Calculated properties

We ran PBE0@PBE on ZnSiO<sub>3</sub> (space group C2/m) (+2% strain applied along the [010] axis) and found that its calculated energy band gap is 5.28 eV.
We ran PBE+D3(BJ) on SnMgAs<sub>2</sub> (space group R3m) and found that its calculated energy band gap is 0.00 eV.
We ran HSE06@PBE on scheelite WSrO<sub>4</sub> and found that its calculated energy band gap is 6.35 eV.
We ran WC on a sheet of Al2SeS and found that its calculated energy band gap is 1.99 eV.
We ran PBE on Al<sub>4</sub>Ni<sub>2</sub>CoRu (space group R-3m) ((0001) plane strained biaxially by +0.8%) and found that its calculated energy band gap is 0.00 eV.
We ran PBE on AlNbTiC (space group P-6m2) ((0001) plane strained biaxially by +1%) and found that its calculated energy band gap is 0.00 eV.
We ran B3LYP on ordered Sc<sub>0.5</sub>In<sub>0.5</sub>N (space group P3m1) ((0001) plane strained biaxially by +1.5%) and found that its calculated energy band gap is 2.84 eV.
We ran HSEsol on SiO<sub>2</sub> (space group I4<sub>1</sub>/amd) and found that its calculated energy band gap is 8.11 eV. As measured, SiO2 (quartz, P3121) has a band gap of 9.0 eV (approximate).
When HfW<sub>3</sub>Se<sub>6</sub>Te<sub>2</sub> (space group P-6m2) is calculated with HSE06, the calculated energy band gap is 0.00 eV.
When ordered Sn<sub>0.5</sub>Si<sub>2.5</sub>N<sub>4</sub> (space group R-3m) is calculated with HSE06@PBE, the calculated energy band gap is 3.80 eV.
We ran PBEsol on ordered Hf<sub>0.5</sub>Zr<sub>0.25</sub>Ti<sub>0.25</sub>O<sub>2</sub> (space group P-42m) (under biaxial strain of +2.4% in the (001) plane, other dimensions fixed) and found that its calculated energy band gap is 3.28 eV.
When rocksalt AgBr (space group Fm-3m) (under 1.5 GPa pressure) is calculated with PBEsol, the calculated energy band gap is 0.80 eV. In experiments on AgBr (Fm-3m) at ambient pressure, the band gap is 2.68 eV.